Simulation summary

Calculations on HfLuNb$_3$O$_{20}$W$_3$ (Cmm2) (carriers: holes) with HSE06 yield a hole mass m$_h$ along the lowest-mass direction with the HSE06 hybrid functional of 0.21 m0, an assured HSE06 hole DOS effective mass of 3.60 m0, a valence-band N$_v$*K* at the HSE06 level of 33.1, an assured hole Fermi surface complexity factor (HSE06) of 14.4 and a HSE06 minimum direct VB1–VB2 splitting near the VBM of 0.38 eV. With HSE06, we obtain for Hg$_2$O$_3$V (C2/m) (carriers: holes) a hole mass m$_h$ along the lowest-mass direction with the HSE06 hybrid functional of 0.18 m0, a m$_h$* in the heaviest direction (HSE06) of 17.34 m0, an assured HSE06 hole DOS effective mass of 1.54 m0, a valence-band N$_v$*K* at the HSE06 level of 6.9, an assured hole Fermi surface complexity factor (HSE06) of 6.9 and a HSE06 minimum direct VB1–VB2 splitting near the VBM of 1.44 eV. Calculations on GeSSe (P4$_2$mc) (carriers: holes) with HSE06 yield a hole mass m$_h$ along the lowest-mass direction with the HSE06 hybrid functional of 0.52 m0, an assured HSE06 hole DOS effective mass of 3.42 m0, a valence-band N$_v$*K* at the HSE06 level of 9.1, an assured hole Fermi surface complexity factor (HSE06) of 9.1, a HSE06 minimum direct VB1–VB2 splitting near the VBM of 0.92 eV and a HSE06 mean in-plane hole mass of 0.52 m0. Calculations on Sr6PbFe4O10Cl6 (P-4m2) (carriers: holes) with HSE06 (remark: without spin-orbit coupling) yield a hole mass m$_h$ along the lowest-mass direction with the HSE06 hybrid functional of 0.33 m0, an assured HSE06 hole DOS effective mass of 0.88 m0, a valence-band N$_v$*K* at the HSE06 level of 2.4, an assured hole Fermi surface complexity factor (HSE06) of 2.4 and a HSE06 minimum direct VB1–VB2 splitting near the VBM of 0.98 eV. With HSE06, we obtain for AsBa$_4$In$_8$P$_7$ (P3m1) (carriers: holes) a hole mass m$_h$ along the lowest-mass direction with the HSE06 hybrid functional of 0.07 m0, a m$_h$* in the heaviest direction (HSE06) of 0.43 m0, an assured HSE06 hole DOS effective mass of 0.22 m0, a valence-band N$_v$*K* at the HSE06 level of 1.6, an assured hole Fermi surface complexity factor (HSE06) of 1.6 and a HSE06 minimum direct VB1–VB2 splitting near the VBM of 0.50 eV. With HSE06, we obtain for NaSbSe$_2$ (C2/c) (carriers: both) a hole mass m$_h$ along the lowest-mass direction with the HSE06 hybrid functional of 0.19 m0, a m$_h$* in the heaviest direction (HSE06) of 0.76 m0, an assured HSE06 hole DOS effective mass of 0.31 m0, a valence-band N$_v$*K* at the HSE06 level of 1.2, an assured hole Fermi surface complexity factor (HSE06) of 1.2 and a HSE06 minimum direct VB1–VB2 splitting near the VBM of 0.74 eV. With HSE06, we obtain for As$_2$Mg$_2$Sn (P$\bar{3}$m1) (carriers: holes) a hole mass m$_h$ along the lowest-mass direction with the HSE06 hybrid functional of 0.18 m0, a m$_h$* in the heaviest direction (HSE06) of 0.20 m0, an assured HSE06 hole DOS effective mass of 0.17 m0, a valence-band N$_v$*K* at the HSE06 level of 0.8, an assured hole Fermi surface complexity factor (HSE06) of 0.8 and a HSE06 minimum direct VB1–VB2 splitting near the VBM of 1.41 eV. With HSE06, we obtain for F$_{13}$H$_8$K$_6$Mg$_7$Na (Pmm2) (carriers: holes) a hole mass m$_h$ along the lowest-mass direction with the HSE06 hybrid functional of 0.78 m0, an assured HSE06 hole DOS effective mass of 1.13 m0, a valence-band N$_v$*K* at the HSE06 level of 0.9, an assured hole Fermi surface complexity factor (HSE06) of 0.9 and a HSE06 minimum direct VB1–VB2 splitting near the VBM of 1.86 eV. Calculations on NaCa2Y2AsS4 (C2/m) (carriers: holes) with HSE06 yield a hole mass m$_h$ along the lowest-mass direction with the HSE06 hybrid functional of 0.20 m0, a m$_h$* in the heaviest direction (HSE06) of 3.00 m0, an assured HSE06 hole DOS effective mass of 0.66 m0, a valence-band N$_v$*K* at the HSE06 level of 1.8, an assured hole Fermi surface complexity factor (HSE06) of 1.8 and a HSE06 minimum direct VB1–VB2 splitting near the VBM of 0.22 eV. With HSE06, we obtain for F2FeOTl (#123) (carriers: holes) (remark: without spin-orbit coupling) a hole mass m$_h$ along the lowest-mass direction with the HSE06 hybrid functional of 0.84 m0, a m$_h$* in the heaviest direction (HSE06) of 5.60 m0, an assured HSE06 hole DOS effective mass of 3.60 m0, a valence-band N$_v$*K* at the HSE06 level of 5.3, an assured hole Fermi surface complexity factor (HSE06) of 5.3 and a HSE06 minimum direct VB1–VB2 splitting near the VBM of 0.00 eV. With HSE06, we obtain for IrSeSi (P2$_1$/c) (carriers: holes) a hole mass m$_h$ along the lowest-mass direction with the HSE06 hybrid functional of 0.32 m0, a m$_h$* in the heaviest direction (HSE06) of 1.81 m0, an assured HSE06 hole DOS effective mass of 0.73 m0, a valence-band N$_v$*K* at the HSE06 level of 1.8, an assured hole Fermi surface complexity factor (HSE06) of 1.8 and a HSE06 minimum direct VB1–VB2 splitting near the VBM of 0.05 eV. Calculations on PbSn3O8 (P2) (carriers: both) with HSE06 yield a hole mass m$_h$ along the lowest-mass direction with the HSE06 hybrid functional of 2.21 m0, a m$_h$* in the heaviest direction (HSE06) of 10.21 m0, an assured HSE06 hole DOS effective mass of 2.78 m0, a valence-band N$_v$*K* at the HSE06 level of 2.2, an assured hole Fermi surface complexity factor (HSE06) of 1.0 and a HSE06 minimum direct VB1–VB2 splitting near the VBM of 0.01 eV. With HSE06, we obtain for BaIn$_2$P$_2$ (P6$_3$/mmc) (carriers: holes) a hole mass m$_h$ along the lowest-mass direction with the HSE06 hybrid functional of 0.08 m0, a m$_h$* in the heaviest direction (HSE06) of 0.44 m0, an assured HSE06 hole DOS effective mass of 0.23 m0, a valence-band N$_v$*K* at the HSE06 level of 1.5, an assured hole Fermi surface complexity factor (HSE06) of 1.5 and a HSE06 minimum direct VB1–VB2 splitting near the VBM of 1.17 eV.